First-principles data

[PBEsol on r²SCAN+rVV10 geometries] short-circuited TiN(111)/Hf0.5Zr0.5O2(001)/TiN(111) capacitor with a polar Pca2_1 film and Ti-terminated electrodes, 8 cation planes, ordered alloy model, TiN in the rock-salt structure strained to fit the film, abrupt interfaces with a single polar domain, P counted from cubic fluorite, top-interface first electrode plane with its metal swapped for Ru, polarized away from the top interface (remark: the same calculation in HSE06 missed its lab check; the film became distorted at an interface): electron Schottky barrier height with polarization pointing away from the interface = 1.15 eV, electron SBH at the interface on the head side of the polarization vector = 0.28 eV, hole barrier height for polarization directed away from the interface = 2.85 eV, hole barrier height for polarization directed toward the interface = 3.71 eV